1. m-hafnium(IV) oxide, indium–niobium defect pair (In_Hf–Nb_Hf), charge -1, spin 1/2, about C1 symmetry, nucleus: Hf with 7 O at 2.03 to 2.25 Å, 3.42 Å from the atom with the most spin: r2SCAN on HSE06 geometries net spin within the atom's Voronoi cell 0.009 electrons